DFT results

According to GGA-PBEsol, a pair made of a C atom occupying a B lattice site and the B vacancy in h-BN (at the measured lattice, charge -2, C1 symmetry, local vibrational mode: the only one, mainly a stretch of N-C) has a harmonic wavenumber of 1618 1/cm. At the GGA-PBEsol level, the band of the symmetric C-H stretch of CH3 bonded to N (one mode per cell) at the reacting site after the step SiMe3(NMe2) → SiMe3* + NMe2* on bare (110)-oriented Mo (1.1 nm² surface cell) (remark: such values missed their lab check in r2SCAN+rVV10; the product may have lower forms) shows a harmonic wavenumber of 2764 1/cm. At the GGA-PBEsol level, the band of the symmetric Ru-C stretch of CH3 bonded to three Ru (one mode per cell) at the reacting site before the step Me* + H* → CH4 (earlier: CH4 dissociates at a bond to H) on bare Ru(0001) (1.0 nm² cell) (remark: such values missed their lab check in r2SCAN+rVV10) shows a harmonic wavenumber of 417 1/cm. According to rev-vdW-DF2, the band of the bend of OH bonded to Si (mixed with the Si-O stretch of OH bonded to Si; 2 modes per cell) at the reacting site after the step O-HfI3* + H2O → O-HfI2(OH)* + HI (earlier: HfI4 binds at O-H and loses I as HI) on α-cristobalite SiO2(101) with 4.9 single silanols per nm² (1.6 nm² cell) (remark: such values missed their lab check in r2SCAN+rVV10; the product may have lower forms) has an intensity-weighted band center in the harmonic approximation of 864 1/cm. At the GGA-PBEsol level, the band of the Ir-H stretch of IrH bonded to 9 Ir (one mode per cell) at the reacting site before the step Et* + H* → C2H6 (earlier: C2H6 dissociates at a bond to H) on bare (111)-oriented Ir (1.0 nm² surface cell) (remark: such values missed their lab check in r2SCAN+rVV10) shows a harmonic wavenumber of 2175 1/cm. According to RPBE at r2SCAN's lattice, a pair made of a B atom occupying a Ga lattice site and a F interstitial in Ga1 N1 (charge 0, C1 but nearly Cs symmetry, local vibrational mode: the highest of 7, shared by the defect's B and F) has a harmonic wavenumber of 1035 1/cm. According to rev-vdW-DF2, the band of the Si-O stretch of OH bonded to Si (mixed with the bend of OH bonded to Ga and In; bend of OH bonded to two Zn; one mode per cell) at the reacting site after the step O-SiH3* + H2O → O-SiH2(OH)* + H2 (earlier: SiH3(NiPr2) binds at O-H and loses NiPr2 as HNiPr2) on a-InGaZnO4 with 6.9 surface OH sites per nm² (1.2 nm² surface cell) (remark: such values missed their lab check in r2SCAN+rVV10; one small patch, and a learned potential made the glass; the product may have lower forms) has a harmonic wavenumber of 899 1/cm. At the r2SCAN+rVV10 level, the band of the Si-Cl stretch of Cl bonded to Hf and Si (mixed with the symmetric Si-Cl stretch of Cl bonded to Si; skeletal bend at Si bonded to three Cl and O; one mode per cell) at the reacting site after the step SiCl4 → SiCl3* + Cl* on bare monoclinic HfO2(-111) (1.3 nm² cell) (remark: such values missed their lab check in r2SCAN+rVV10; the product may have lower forms) shows a harmonic wavenumber of 485 1/cm. According to r2SCAN meta-GGA, a pair made of the As vacancy and a H interstitial in cubic BAs (F-43m) (charge +1, C3v symmetry, local vibrational mode: the 2nd highest of 3 found about its light atoms, a bend or wag of H across its bond to B, 2-fold degenerate) has a harmonic wavenumber of 867 1/cm and a vibrational wavenumber in the harmonic approximation using a cell with 64 sites and a single k point of 857 1/cm. According to GGA-PBEsol, the band of the symmetric N-H stretch of weakly hydrogen-bonded NH2 bonded to Hf and Si (one mode per cell) at the reacting site before the step N-H* + N-HfCl3* → (N)2HfCl2* + HCl (earlier: HfCl4 binds at N-H and loses Cl as HCl) on β-Si3N4(0001) covered with NH2 (6.0 nm⁻²) and NH (6.0 nm⁻²) (1.5 nm² surface cell) (remark: such values missed their lab check in r2SCAN+rVV10) has a harmonic wavenumber of 3331 1/cm. At the PBEsol at r2SCAN's lattice level, a pair made of a Si antisite on the C site and a Si antisite on the C site in 4H-SiC (P63mc) (4H polytype, charge +1, Cs symmetry, local vibrational mode: the highest of 3, in a phonon gap) (remark: its lab check passed, but had no case like this) shows a harmonic wavenumber of 658 1/cm. At the r2SCAN+rVV10 level, the band of the rock of CH3 bonded to C (mixed with the rock of CH3 bonded to N; rock of CH2 bonded to C and N; the higher in wavenumber of 2 such; one mode per cell) at the reacting site after the step Hf(NEtMe)4 → Hf(NEtMe)3* + NEtMe* on Si(100)-p(2×2) (clean, buckled dimers) (1.2 nm² surface cell) (remark: the product may have lower forms) shows a harmonic wavenumber of 1227 1/cm. According to r2SCAN meta-GGA, a pair made of a Si atom occupying a La lattice site and a H interstitial in hexagonal La2O3 (P-3m1) (charge 0, Cs symmetry, local vibrational mode: the 2nd highest of 7) has a harmonic wavenumber of 915 1/cm, a vibrational wavenumber in the harmonic approximation using a cell with 70 sites and a single k point of 895 1/cm, a harmonic frequency with the defect's H replaced by D of 670 1/cm, a harmonic wavenumber for ²⁸Si → ³⁰Si isotopic substitution at the Si atom of the defect of 914 1/cm and a ¹⁸O-labelled mode wavenumber in the harmonic approximation (label replacing one ¹⁶O at 1.65 Å from the Si of the defect) of 913 1/cm. At the HSE06 at r2SCAN's lattice level, a pair made of a B atom occupying a Ga lattice site and the Ga vacancy in As1 Ga1 (charge -1, Cs symmetry, local vibrational mode: the highest of 3, mainly a stretch of As-B) shows a vibrational wavenumber in the harmonic approximation using a cell with 64 sites and a single k point of 524 1/cm. At the HSE06 at r2SCAN's lattice level, a pair made of a Zr atom occupying an Y lattice site and the O self-interstitial in cubic Y2O3 (charge -1, C1 symmetry, local vibrational mode: the highest of 3, mainly a stretch of Zr-O) (remark: its lab check passed, but had no case like this) shows a harmonic wavenumber of 682 1/cm.